DFT-r2SCAN gives Ga2As2Se3Te3 [P2/m] (remark: doubtful: it includes the strain energy of another functional's geometry) a formation energy per atom of -0.2 eV/atom.
GLLB-SC gives Pb3Be3S2Se4 [Cm] (-1.5% uniaxial strain along [010]) a calculated bandgap of 2.0 eV.
DFT-HSE06 gives LiZnCdGaSe4 [I-4] (+2.25% biaxial strain in the (110) plane) a cell volume per atom of 25 Å^3/atom.
optB88-vdW gives Pt7Cu [Fm-3m] a N(E) within ~0.2 eV of EF of 1.247 states/eV per atom.
HSE06+D3(BJ) predicts that Lu2S3 [R-3m] has an absorption edge at α = 10 μm⁻¹ of 3.814 eV, a reflectance R at λ = 589 nm of 17.92 %, a refractive index at 589 nm of 2.468, an extinction coefficient at 589 nm of 0.000, a refractive index at 193 nm of 2.272 and an extinction coefficient at 193 nm of 1.691.
SCAN0 predicts that C2HCl5 [Pnma] (+2.4% uniaxial strain along [001]) has a calculated smallest direct gap of 7.205 eV.
DFT-HSE06 predicts that Na3Ag3Sb2 [R-3m] has a cell volume per atom of 26 Å^3/atom.
r²SCAN+rVV10 gives CoI3 [C2/m] a cell volume per atom of 31 Å^3/atom.
HSE06+D3(BJ) predicts that C6FI2N3O6 [C2] (on the lattice of C6HI2N3O6) has a calculated bandgap of 2.7 eV.
MACE-MPA-0 (machine-learned potential) predicts that InFe5S8 [C2/m] (remark: without LO-TO splitting) has a highest optical phonon frequency at Γ of 326 1/cm.
BEEF-vdW gives CrTa2Se4 [C2/m] (on the lattice of HfTa2Se4) a calculated bandgap of 0.0 eV.
DFT-r2SCAN gives Pt3AgAu [Cm] (R3m order) a lattice parameter along the a axis of 4.845 Å, a unit-cell edge length b of 8.388 Å, a lattice parameter c of 11.95 Å, a volumetric mass density of 18.44 g cm⁻³ and an average distance from each atom to its closest neighbor of 2.796 Å.
DFT-HSE06 predicts that Cs2RbTaS2Se2 [P2] has a calculated bandgap of 3.4 eV.
vdW-DF-C09 gives ZrIrCuIn [F-43m] a B0 of 173 GPa.
DFT-r2SCAN predicts that BeMnTe2 [I-42d] has a formation energy per atom of -0.5 eV/atom.
DFT-PBEsol predicts that Sc2InAlN4 [P4mm] has a cell volume per atom of 11 Å^3/atom.